Computed values

formula, system, method, remark, result
OH-terminated amorphous HfO2 (6.7 OH nm⁻²), "(cyclopentadienyl)tris(dimethylamido)hafnium adsorbed on a full inhibitor layer of butylamine (bound by BuNH2 + OH* → C4H10N* + H2O; 4.2 per nm²), less one molecule per cell,, 1.19 nm² cell, gas at 10 Pa", transition-state theory on optB88-vdW//r2SCAN+rVV10, not checked against measurements; one patch of a glass that a learned potential made; with estimated vibrations, "log10(equilibrium coverage) of the molecularly adsorbed species at 250 °C, as a fraction of sites and with reactions neglected -5.7"
pristine TiN(100), "tricarbonyl(1,3-cyclohexadiene)ruthenium adsorbed on a full inhibitor layer of butanethiol (bound by BuSH → C4H9S* + ½ H2; 5.6 per nm²), less one molecule per cell,, 1.78 nm² cell, gas at 10 Pa", transition-state theory on optB88-vdW//r2SCAN+rVV10, not checked against measurements; the reference layer relaxed to a lower form; with estimated vibrations, "log10(equilibrium coverage) of the molecularly adsorbed species at 250 °C, as a fraction of sites and with reactions neglected -8.2"
methylated amorphous SiO2 with 2.8 × 10¹⁴ Si-CH3/cm² and 1.4 × 10¹⁴ OH/cm² (SiOCH model), "H2O adsorbed on a full inhibitor layer of (dimethylamino)trimethylsilane (bound by SiMe3(NMe2) + H* → SiC3H9* + C2H7N; 0.7 per nm²), 1.45 nm² cell, gas at 10 Pa", transition-state theory on rev-vdW-DF2//r2SCAN+rVV10, r2SCAN+rVV10 missed its lab check on layers' densities and losses; one patch of a glass that a learned potential made; the slab may have a lower form, "log10(equilibrium coverage) of the molecularly adsorbed species at 250 °C, as a fraction of sites and with reactions neglected -8.0"
bare Mo(110), "tetrakis(dimethylamido)molybdenum adsorbed on a full inhibitor layer of aniline (bound by aniline → C6H6N* + ½ H2; 2.6 per nm²), 1.54 nm² cell, gas at 10 Pa", transition-state theory on r2SCAN+rVV10, not checked against measurements; with estimated vibrations, "log10(equilibrium coverage) of the molecularly adsorbed species at 250 °C, as a fraction of sites and with reactions neglected -8.3"
bare Cu(111), "bis(ethylcyclopentadienyl)ruthenium adsorbed on a full inhibitor layer of hexafluoroacetylacetone (enol) (bound by Hhfac → C5HO2F6* + ½ H2; 2.7 per nm²), 1.48 nm² cell, gas at 10 Pa", transition-state theory on r2SCAN+rVV10, "not checked against measurements; the inhibitors move aside, over an unknown barrier; with estimated vibrations", "log10(equilibrium coverage) of the molecularly adsorbed species at 250 °C, as a fraction of sites and with reactions neglected -8.5"
amorphous Si3N4 with 4.3 NH2 and 4.3 NH per nm², "dicarbonyl(methylcyclopentadienyl)(nitrosyl)molybdenum adsorbed on a full inhibitor layer of acetylacetone (enol) (bound by Hacac + NH2* → C5H7O2* + NH3; 3.4 per nm²), less one molecule per cell,, 1.16 nm² cell, gas at 10 Pa", transition-state theory on rev-vdW-DF2//r2SCAN+rVV10, not checked against measurements; one patch of a glass that a learned potential made; the slab has a lower form; with estimated vibrations, "log10(equilibrium coverage) of the molecularly adsorbed species at 250 °C, as a fraction of sites and with reactions neglected -7.8"
bare ruthenium(0001), "(2,4-dimethylpentadienyl)(ethylcyclopentadienyl)ruthenium adsorbed on a full inhibitor layer of acetic acid (bound by AcOH → C2H3O2* + ½ H2; 7.6 per nm²), 1.57 nm² cell, gas at 10 Pa", transition-state theory on r2SCAN+rVV10, not checked against measurements; with estimated vibrations, "log10(equilibrium coverage) of the molecularly adsorbed species at 250 °C, as a fraction of sites and with reactions neglected -10.9"
OH-terminated amorphous Al2O3 (7.2 OH nm⁻²), "H2 adsorbed on a full inhibitor layer of benzotriazole (bound by benzotriazole + OH* → C6H4N3* + H2O; 3.6 per nm²), 1.11 nm² cell, gas at 10 Pa", transition-state theory on ωB97M-V//r2SCAN+rVV10, r2SCAN+rVV10 missed its lab check on layers' densities and losses; includes a surface proton's move; one patch of a glass that a learned potential made; the slab has a lower form, "log10(equilibrium coverage) of the molecularly adsorbed species at 250 °C, as a fraction of sites and with reactions neglected -7.8"
bare NiAl(110), "MoO2Cl2 adsorbed, 0.92 nm² cell, gas at 10 Pa", transition-state theory on optB88-vdW//r2SCAN+rVV10, not checked against measurements; a structure isn't fully relaxed, "log10(equilibrium coverage) of the molecularly adsorbed species at 250 °C, as a fraction of sites and with reactions neglected 0.0"
bare tungsten(110), "octylphosphonic acid adsorbed, 1.48 nm² cell, gas at 10 Pa", transition-state theory on optB88-vdW//r2SCAN+rVV10, not checked against measurements; crowded by its periodic images, "log10(equilibrium coverage) of the molecularly adsorbed species at 250 °C, as a fraction of sites and with reactions neglected 0.0"
bare C54-TiSi2(001), "HfCl4 adsorbed on a full inhibitor layer of butylphosphonic acid (bound by BuPO3H2 → PC4H10O3* + H*; 3.8 per nm²), 1.57 nm² cell, gas at 10 Pa", transition-state theory on optB88-vdW//r2SCAN+rVV10, not checked against measurements; the slab has a lower form; with estimated vibrations, "log10(equilibrium coverage) of the molecularly adsorbed species at 250 °C, as a fraction of sites and with reactions neglected -1.1"
amorphous TiO2 with 4.1 OH per nm², "MoCl5 adsorbed on a full inhibitor layer of butanethiol (bound by BuSH + OH* → C4H9S* + H2O; 2.7 per nm²), less one molecule per cell,, 1.46 nm² cell, gas at 10 Pa", transition-state theory on r2SCAN+rVV10, not checked against measurements; one patch of a glass that a learned potential made; with estimated vibrations, "log10(equilibrium coverage) of the molecularly adsorbed species at 400 °C, as a fraction of sites and with reactions neglected -1.5"
OH-terminated amorphous Ta2O5 (4.7 OH nm⁻²), "dicarbonyl(cyclopentadienyl)(ethyl)ruthenium adsorbed, 1.27 nm² cell, gas at 10 Pa", transition-state theory on ωB97M-V//r2SCAN+rVV10, not checked against measurements; one patch of a glass that a learned potential made; the slab has a lower form, "log10(equilibrium coverage) of the molecularly adsorbed species at 250 °C, as a fraction of sites and with reactions neglected -3.7"
amorphous MoO3 with 4.1 OH/nm² (model of the native oxide on Mo), "HfCl4 adsorbed on a full inhibitor layer of 3-hexyne (bound by hexyne + H* → C6H11*; 2.7 per nm²), less one molecule per cell,, 1.46 nm² cell, gas at 10 Pa", transition-state theory on HSE06-D3(BJ)//r2SCAN+rVV10, not checked against measurements; one patch of a glass that a learned potential made; with estimated vibrations, "log10(equilibrium coverage) of the molecularly adsorbed species at 250 °C, as a fraction of sites and with reactions neglected -3.5"
AlN(0001) surface terminated by NH2 on three quarters of the top Al and by NH3 on the remaining quarter, "dichlorobis(cyclopentadienyl)hafnium adsorbed, 1.00 nm² cell, gas at 10 Pa", transition-state theory on ωB97M-V//r2SCAN+rVV10, not checked against measurements; the polar slab has an unscreened field, "log10(equilibrium coverage) of the molecularly adsorbed species at 250 °C, as a fraction of sites and with reactions neglected -6.1"